PBE predicts that Sr3BrCl2F3 in Pmmn has a decomposition energy ΔE_d (compound minus competing phases) of 4 meV atom⁻¹.
r2SCAN predicts that Zn2Fe6C in Fm-3m has an enthalpy of formation of 0.1 eV/atom.
r2SCAN+U predicts that Bi2ZnTiO6 in I4mm has a theoretical density of 7.82 g/cm³.
r2SCAN predicts that Co2TaPH in Cmcm has a bulk modulus K of 263 GPa.